Computed values

Q: What does r2SCAN with HSE06's shift give for melt-quenched amorphous Se68S27P5 (remark: a learned potential made the glass)?
A: The refractive index at 1550 nm is 2.425.

Task: estimate the r2SCAN+rVV10 result for melt-quenched amorphous TiO2-TeO2 (molar ratio 50:50) (remark: a learned potential made the glass).
Answer: density 4.739 g/cm³, Young's modulus 63.9 GPa, mean coordination of the cations 4.71, mean bond length 1.932 Å and formation energy -2.19 eV/atom